Relaxed structures from a DFT study of Si on P's site at the P core of the 30° Shockley partial in GaP (F-43m)

They can include metastable forms and reference structures, such as a clean host or a free molecule. Learned potentials proposed many of the starting structures, and made any amorphous part.

The defect in the dipole's cell (Ga288P287Si, charge -1), relaxed in r2SCAN:
576
Lattice="20.6184 -18.908 0.9328 19.5518 18.908 -0.8187 0 0 15.4207" pbc="T T T"
P 12.015 9.047 -0.345
Ga 27.621 9.834 -0.277
P 16.535 5.898 -0.175
Ga 25.44 6.673 -0.197
P 18.741 9.035 -0.157
P 25.411 9.029 -0.201
Ga 14.26 9.825 -0.224
Ga 20.968 9.817 -0.151
P 14.286 12.191 -0.199
P 21.07 2.742 -0.067
Ga 16.595 3.54 -0.112
Ga 23.286 3.53 -0.092
P 23.223 5.887 -0.145
Ga 18.765 6.675 -0.144
P 20.97 12.176 -0.117
Ga 16.529 12.971 -0.126
Ga 23.192 12.964 -0.143
P 23.218 15.322 -0.072
Ga 14.621 0.391 0.044
Ga 21.178 0.384 0.045
P 16.592 15.332 -0.043
Ga 18.835 16.133 -0.018
P 12.474 -0.427 0.139
Ga 25.826 -2.746 0.23
Ga 12.47 -2.793 0.278
P 28.168 -6.67 0.388
Ga 10.321 -6.053 0.442
P 30.425 -3.449 0.388
Ga 30.408 -5.836 0.48
P 10.336 -3.753 0.46
P 8.071 -6.738 0.572
Ga 5.875 -2.774 0.702
Ga 32.694 -2.702 0.826
P 5.909 -0.401 0.835
Ga 3.764 0.415 0.918
P 39.641 -0.406 1.058
Ga 37.439 0.395 1.117
P 32.867 -0.356 1.227
P 4.059 2.769 1.157
Ga 6.333 3.536 1.23
P 6.384 5.905 1.32
Ga 33.165 3.603 1.44
P 33.201 5.951 1.476
Ga 8.64 6.66 1.501
Si 9.208 -0.587 1.649
P 11.006 2.711 1.629
P 30.953 2.886 1.608
Ga 28.759 6.731 1.609
P 28.743 9.075 1.63
Ga 10.894 9.86 1.558
Ga 13.215 3.543 1.732
P 13.17 5.906 1.658
P 26.56 5.901 1.722
Ga 15.404 6.685 1.738
P 15.389 9.046 1.717
Ga 24.297 9.807 1.736
P 17.723 2.747 1.84
P 24.406 2.747 1.839
Ga 19.945 3.529 1.849
Ga 26.615 3.54 1.776
P 19.883 5.887 1.792
Ga 22.106 6.669 1.783
P 22.076 9.026 1.773
Ga 17.624 9.824 1.769
P 17.639 12.185 1.803
P 24.288 12.159 1.766
Ga 19.87 12.972 1.821
P 28.887 -0.391 1.882
Ga 24.534 0.388 1.936
P 19.92 15.332 1.902
Ga 22.15 16.133 1.883
P 15.652 -0.398 2.031
P 22.323 -0.404 1.973
Ga 11.293 0.37 2.007
Ga 17.858 0.39 1.99
P 18.01 -16.143 2.12
Ga 20.234 -15.346 2.089
P 20.232 -3.543 2.107
Ga 15.768 -2.756 2.132
Ga 22.455 -2.76 2.109
P 20.297 -12.983 2.165
Ga 15.864 -12.181 2.221
Ga 22.529 -12.198 2.176
P 15.867 -9.825 2.244
P 22.55 -9.835 2.203
Ga 24.786 -9.052 2.247
Ga 18.087 -9.043 2.203
P 18.065 -6.685 2.186
P 24.777 -6.689 2.22
Ga 20.288 -5.902 2.172
P 13.565 -3.557 2.219
P 26.973 -3.536 2.198
Ga 29.205 -2.71 2.239
Ga 30.94 0.628 2.24
Ga 13.606 -5.914 2.261
Ga 27.014 -5.897 2.289
Ga 9.18 -2.856 2.321
P 29.279 -9.864 2.392
Ga 11.419 -9.073 2.369
P 11.403 -6.728 2.395
P 31.533 -6.666 2.443
Ga 6.949 -5.965 2.514
P 6.973 -3.632 2.569
Ga 33.786 -5.911 2.651
P 33.839 -3.549 2.734
Ga 7.264 0.391 2.659
Ga 36.105 -2.778 2.825
P 2.732 -0.406 2.858
Ga 0.538 0.401 2.916
P 36.337 -0.419 3.027
Ga 34.145 0.362 3.124
P 7.478 2.731 3.159
P 34.248 2.752 3.325
Ga 32.098 6.721 3.423
Ga 9.765 3.442 3.465
Ga 29.886 3.696 3.547
P 9.774 5.838 3.461
P 29.858 6.019 3.538
P 12.015 9.046 3.513
Ga 12.011 6.665 3.559
Ga 14.257 9.829 3.632
Ga 27.633 9.835 3.577
P 14.354 2.743 3.701
P 27.727 2.757 3.696
Ga 16.586 3.53 3.749
P 16.529 5.891 3.681
P 23.229 5.89 3.708
Ga 18.761 6.673 3.713
Ga 25.447 6.682 3.656
P 18.741 9.034 3.698
P 25.417 9.038 3.653
Ga 20.97 9.819 3.704
P 14.278 12.197 3.66
P 20.98 12.181 3.737
Ga 16.521 12.972 3.733
Ga 23.206 12.972 3.709
Ga 27.801 0.374 3.826
P 21.075 2.744 3.785
Ga 23.289 3.531 3.761
P 16.576 15.333 3.822
P 23.257 15.336 3.781
Ga 18.816 16.131 3.842
P 19.006 -0.401 3.91
P 25.605 -0.405 3.903
Ga 14.487 0.39 3.939
Ga 21.21 0.387 3.891
P 21.332 -16.138 4.011
Ga 23.574 -15.343 4.023
Ga 19.111 -2.759 4.026
P 12.264 -0.411 4.042
Ga 16.904 -15.349 4.064
P 16.962 -12.984 4.132
P 23.642 -12.98 4.107
Ga 19.185 -12.195 4.1
P 19.199 -9.833 4.127
Ga 21.427 -9.049 4.127
P 21.41 -6.688 4.108
Ga 16.95 -5.905 4.116
Ga 23.642 -5.908 4.133
P 16.899 -3.548 4.055
P 23.587 -3.549 4.06
Ga 12.431 -2.765 4.137
Ga 25.816 -2.755 4.092
Ga 25.886 -12.199 4.171
P 25.915 -9.83 4.188
Ga 14.758 -9.049 4.183
P 14.737 -6.696 4.172
P 28.171 -6.666 4.243
P 30.44 -3.444 4.238
P 12.547 -9.847 4.265
Ga 28.16 -9.045 4.293
Ga 10.266 -5.905 4.318
Ga 30.413 -5.833 4.333
P 10.223 -3.533 4.323
P 8.063 -6.724 4.426
Ga 5.94 -2.784 4.528
P 6.164 -0.412 4.631
Ga 32.731 -2.734 4.668
Ga 31.009 0.624 4.721
Ga 3.937 0.396 4.756
P 39.578 -0.408 4.931
Ga 37.379 0.397 5
P 4.086 2.763 5.006
P 33.059 -0.413 5.072
Ga 6.342 3.549 5.066
P 6.39 5.913 5.173
Ga 33.186 3.607 5.275
P 33.209 5.954 5.331
Ga 8.644 6.664 5.348
P 30.989 2.869 5.424
Ga 10.894 9.863 5.413
P 10.939 2.671 5.499
P 13.149 5.874 5.517
Ga 28.755 6.737 5.49
P 28.743 9.078 5.495
Ga 13.188 3.502 5.593
Ga 26.606 3.544 5.612
P 19.887 5.889 5.646
P 26.556 5.905 5.578
Ga 15.39 6.667 5.592
Ga 22.11 6.671 5.635
P 15.382 9.032 5.57
P 22.079 9.028 5.628
Ga 17.62 9.815 5.623
Ga 24.301 9.81 5.591
P 24.291 12.165 5.626
P 29.065 -0.341 5.727
P 17.731 2.747 5.692
P 24.399 2.747 5.695
Ga 19.952 3.531 5.703
P 17.638 12.178 5.655
Ga 19.87 12.969 5.672
P 19.923 15.33 5.747
Ga 22.152 16.136 5.723
P 15.686 -0.406 5.836
P 22.302 -0.406 5.844
Ga 17.884 0.391 5.816
Ga 24.504 0.388 5.817
Ga 20.224 -15.343 5.947
P 17.997 -16.142 5.979
P 20.292 -12.981 6.021
Ga 22.524 -12.191 6.033
P 18.065 -6.685 6.047
Ga 20.288 -5.904 6.03
P 13.576 -3.568 6.041
P 20.23 -3.545 5.968
Ga 15.779 -2.764 5.973
Ga 22.452 -2.762 5.969
Ga 11.185 0.36 6.032
Ga 15.87 -12.179 6.075
P 15.87 -9.824 6.103
P 22.55 -9.828 6.059
Ga 18.089 -9.043 6.061
Ga 24.788 -9.045 6.104
P 24.785 -6.68 6.076
Ga 13.616 -5.924 6.103
Ga 27.024 -5.885 6.143
P 26.995 -3.518 6.051
Ga 29.234 -2.678 6.087
P 29.28 -9.861 6.246
Ga 11.422 -9.082 6.195
P 11.411 -6.74 6.192
P 31.53 -6.664 6.3
Ga 6.954 -5.967 6.375
Ga 9.166 -2.894 6.364
Ga 33.781 -5.909 6.517
P 6.951 -3.621 6.452
P 33.826 -3.545 6.613
Ga 36.087 -2.767 6.693
P 2.755 -0.4 6.653
Ga 0.556 0.403 6.727
Ga 7.077 0.403 6.674
P 36.267 -0.403 6.923
Ga 34.057 0.419 7.046
P 7.457 2.737 7.013
P 9.158 -0.599 7.053
P 34.236 2.784 7.191
Ga 9.754 3.458 7.344
P 9.764 5.845 7.317
Ga 32.091 6.723 7.278
Ga 29.893 3.592 7.382
P 29.874 5.949 7.385
Ga 12.007 6.664 7.415
P 12.014 9.044 7.366
Ga 27.623 9.832 7.434
P 27.709 2.773 7.542
P 16.533 5.895 7.535
Ga 25.441 6.674 7.514
P 25.412 9.031 7.509
Ga 14.259 9.822 7.487
P 14.285 12.189 7.512
Ga 27.879 0.421 7.619
P 14.372 2.74 7.553
P 21.072 2.743 7.644
Ga 16.595 3.537 7.599
Ga 23.287 3.531 7.619
P 23.224 5.889 7.565
Ga 18.764 6.674 7.566
P 18.74 9.033 7.554
Ga 20.968 9.816 7.56
P 20.97 12.176 7.593
Ga 16.528 12.969 7.584
Ga 23.192 12.961 7.566
P 23.213 15.32 7.638
P 25.666 -0.393 7.73
P 16.59 15.33 7.668
Ga 18.832 16.132 7.693
P 12.472 -0.444 7.849
P 18.972 -0.4 7.776
Ga 14.627 0.393 7.762
Ga 21.183 0.384 7.757
P 21.338 -16.138 7.859
Ga 16.903 -15.345 7.927
Ga 23.579 -15.344 7.868
P 16.887 -3.545 7.914
P 23.597 -3.542 7.913
Ga 19.102 -2.758 7.883
Ga 25.827 -2.746 7.94
P 16.962 -12.982 7.99
P 23.643 -12.981 7.956
Ga 19.185 -12.195 7.958
Ga 25.887 -12.203 8.025
P 19.202 -9.833 7.983
P 25.915 -9.834 8.045
Ga 14.749 -9.049 8.039
Ga 21.43 -9.047 7.984
P 14.725 -6.692 8.032
P 21.416 -6.686 7.964
Ga 16.942 -5.904 7.973
Ga 23.647 -5.903 7.987
Ga 12.495 -2.81 7.986
P 12.53 -9.831 8.122
Ga 28.159 -9.048 8.148
P 28.167 -6.669 8.099
P 30.425 -3.449 8.098
Ga 10.319 -6.06 8.159
Ga 30.407 -5.835 8.191
P 10.347 -3.746 8.164
P 8.071 -6.736 8.28
Ga 5.868 -2.789 8.397
Ga 32.693 -2.703 8.536
P 5.908 -0.412 8.532
Ga 3.758 0.421 8.638
P 39.635 -0.407 8.77
Ga 37.435 0.395 8.828
P 32.866 -0.356 8.937
P 4.059 2.772 8.868
Ga 6.333 3.537 8.935
P 6.384 5.904 9.033
Ga 33.165 3.6 9.15
P 33.202 5.948 9.186
Ga 8.639 6.659 9.211
P 9.213 -0.605 9.321
P 10.983 2.694 9.335
P 30.953 2.885 9.318
Ga 28.76 6.731 9.32
P 28.744 9.076 9.341
Ga 10.893 9.858 9.269
Ga 13.211 3.525 9.443
P 13.16 5.89 9.368
P 26.56 5.902 9.433
Ga 15.398 6.675 9.448
P 15.385 9.038 9.427
Ga 24.303 9.814 9.446
P 17.724 2.747 9.55
P 24.407 2.748 9.549
Ga 26.616 3.54 9.486
P 19.885 5.889 9.502
Ga 22.109 6.672 9.493
P 22.081 9.031 9.483
Ga 17.621 9.82 9.479
P 17.637 12.182 9.514
P 24.297 12.171 9.476
Ga 19.868 12.969 9.532
P 28.886 -0.392 9.592
Ga 24.537 0.389 9.647
Ga 19.947 3.53 9.559
P 19.917 15.33 9.612
Ga 22.146 16.13 9.594
P 15.654 -0.4 9.743
P 22.327 -0.403 9.684
Ga 11.306 0.368 9.704
Ga 17.862 0.391 9.701
P 18.009 -16.143 9.831
Ga 20.232 -15.345 9.801
P 20.234 -3.544 9.818
Ga 15.777 -2.759 9.842
Ga 22.457 -2.76 9.82
P 20.295 -12.983 9.876
Ga 15.864 -12.183 9.931
Ga 22.527 -12.197 9.888
P 22.549 -9.834 9.915
Ga 18.089 -9.044 9.913
P 18.068 -6.686 9.898
P 24.777 -6.688 9.932
Ga 20.29 -5.903 9.883
P 13.574 -3.563 9.931
P 26.972 -3.535 9.909
Ga 29.205 -2.71 9.949
P 15.869 -9.827 9.955
Ga 24.785 -9.051 9.96
Ga 13.613 -5.921 9.972
Ga 27.014 -5.897 10
Ga 9.195 -2.893 10.018
Ga 30.939 0.627 9.951
P 29.278 -9.865 10.103
Ga 11.422 -9.077 10.079
P 11.407 -6.73 10.106
P 31.532 -6.668 10.153
Ga 6.961 -5.957 10.223
P 6.975 -3.607 10.274
Ga 7.21 0.385 10.344
Ga 33.784 -5.913 10.362
P 33.837 -3.55 10.445
Ga 36.102 -2.779 10.536
P 2.724 -0.408 10.568
Ga 0.53 0.402 10.626
P 36.333 -0.419 10.737
Ga 34.142 0.361 10.835
P 7.501 2.707 10.851
P 34.247 2.752 11.036
Ga 32.099 6.718 11.133
Ga 9.784 3.44 11.196
P 9.773 5.834 11.17
P 29.859 6.018 11.248
P 12.014 9.042 11.222
Ga 29.886 3.696 11.257
Ga 12.012 6.661 11.272
Ga 14.256 9.826 11.343
Ga 27.634 9.839 11.287
P 14.35 2.741 11.413
P 27.727 2.757 11.407
P 16.528 5.889 11.392
P 23.23 5.892 11.418
Ga 18.76 6.672 11.423
Ga 25.448 6.684 11.366
P 18.741 9.033 11.408
P 25.418 9.041 11.364
Ga 20.97 9.819 11.415
P 14.277 12.194 11.37
P 20.981 12.181 11.447
Ga 16.52 12.97 11.444
Ga 23.207 12.971 11.422
Ga 27.802 0.374 11.536
P 21.076 2.745 11.496
Ga 16.586 3.527 11.458
Ga 23.29 3.532 11.471
P 16.574 15.331 11.532
P 23.257 15.335 11.49
P 19.008 -0.402 11.619
P 25.606 -0.404 11.614
Ga 14.473 0.388 11.64
Ga 21.212 0.388 11.6
Ga 18.814 16.13 11.552
P 21.331 -16.138 11.722
Ga 23.573 -15.343 11.737
Ga 19.113 -2.759 11.736
P 12.236 -0.417 11.746
Ga 16.902 -15.349 11.776
P 16.962 -12.984 11.843
P 23.641 -12.981 11.818
Ga 19.184 -12.195 11.811
P 19.199 -9.833 11.839
Ga 21.426 -9.049 11.838
P 21.41 -6.688 11.82
Ga 16.952 -5.905 11.826
Ga 23.641 -5.907 11.845
P 16.901 -3.548 11.767
P 23.587 -3.548 11.771
Ga 12.437 -2.772 11.847
Ga 25.816 -2.755 11.804
Ga 25.886 -12.203 11.885
P 25.915 -9.833 11.9
Ga 14.759 -9.05 11.893
P 14.739 -6.697 11.885
P 30.44 -3.445 11.949
P 12.549 -9.85 11.974
Ga 28.16 -9.047 12.004
P 28.171 -6.667 11.953
Ga 10.266 -5.903 12.021
Ga 30.412 -5.834 12.043
P 10.224 -3.52 12.033
P 8.063 -6.717 12.138
Ga 5.939 -2.787 12.254
P 6.168 -0.42 12.34
Ga 32.73 -2.734 12.379
Ga 31.008 0.624 12.432
Ga 3.932 0.394 12.457
P 39.572 -0.408 12.639
Ga 37.375 0.398 12.71
P 4.09 2.758 12.714
P 33.058 -0.413 12.783
Ga 6.354 3.523 12.784
P 6.396 5.895 12.877
Ga 33.185 3.608 12.986
P 33.209 5.955 13.042
P 30.988 2.869 13.135
Ga 8.646 6.659 13.062
Ga 10.893 9.861 13.123
P 10.947 2.672 13.215
P 13.151 5.876 13.228
Ga 28.755 6.738 13.199
P 28.743 9.08 13.204
Ga 13.19 3.504 13.309
Ga 26.606 3.544 13.322
P 26.555 5.905 13.288
Ga 15.391 6.668 13.304
Ga 22.11 6.671 13.346
P 15.383 9.033 13.28
P 22.08 9.029 13.338
Ga 17.62 9.816 13.333
Ga 24.301 9.812 13.303
P 24.292 12.166 13.338
P 29.064 -0.341 13.438
P 17.73 2.748 13.401
P 24.399 2.747 13.405
Ga 19.951 3.531 13.412
P 19.887 5.889 13.356
P 17.639 12.178 13.364
Ga 19.871 12.969 13.382
Ga 22.154 16.135 13.436
P 15.679 -0.404 13.535
Ga 17.878 0.391 13.519
Ga 24.503 0.388 13.528
P 19.925 15.33 13.456
P 22.301 -0.405 13.554
P 17.996 -16.141 13.69
Ga 20.223 -15.343 13.659
P 20.292 -12.981 13.732
Ga 22.524 -12.191 13.744
Ga 20.287 -5.903 13.742
P 20.229 -3.545 13.679
Ga 15.773 -2.762 13.681
Ga 22.451 -2.762 13.68
Ga 11.155 0.351 13.745
Ga 15.869 -12.179 13.786
P 15.869 -9.823 13.815
P 22.55 -9.829 13.769
Ga 18.088 -9.042 13.772
Ga 24.788 -9.046 13.815
P 18.064 -6.684 13.758
P 24.784 -6.681 13.786
Ga 13.613 -5.92 13.811
P 13.57 -3.563 13.758
P 26.995 -3.518 13.761
Ga 29.233 -2.678 13.798
Ga 11.422 -9.081 13.9
P 11.41 -6.739 13.894
Ga 27.024 -5.885 13.854
P 29.281 -9.866 13.955
P 31.53 -6.665 14.009
Ga 6.955 -5.96 14.093
Ga 9.166 -2.87 14.084
Ga 33.781 -5.909 14.227
P 6.955 -3.617 14.172
P 33.826 -3.545 14.324
Ga 36.087 -2.766 14.403
P 2.752 -0.401 14.355
Ga 0.555 0.403 14.431
Ga 7.095 0.391 14.391
P 36.267 -0.403 14.635
P 9.166 -0.593 14.726
P 7.467 2.73 14.733
Ga 34.057 0.42 14.757
P 34.236 2.785 14.902
P 9.768 5.845 15.028
Ga 32.09 6.727 14.988
Ga 9.767 3.455 15.068
Ga 29.893 3.593 15.092
P 29.874 5.951 15.094
Ga 12.009 6.668 15.127
Ga 27.878 0.421 15.329
P 14.375 2.743 15.266
P 27.709 2.773 15.252
P 25.665 -0.393 15.44
P 18.966 -0.399 15.483
P 21.339 -16.139 15.567
Ga 16.903 -15.345 15.638
Ga 23.582 -15.347 15.58
P 16.881 -3.542 15.624
P 23.596 -3.542 15.623
Ga 19.097 -2.756 15.592
P 16.962 -12.981 15.701
P 23.645 -12.983 15.664
Ga 19.184 -12.194 15.669
Ga 25.891 -12.21 15.732
P 19.202 -9.832 15.694
Ga 14.746 -9.045 15.75
Ga 21.429 -9.047 15.694
P 14.721 -6.688 15.742
P 21.415 -6.686 15.674
Ga 16.938 -5.9 15.683
Ga 23.646 -5.903 15.697
P 12.527 -9.827 15.831
P 25.916 -9.839 15.751
Ga 28.159 -9.05 15.858
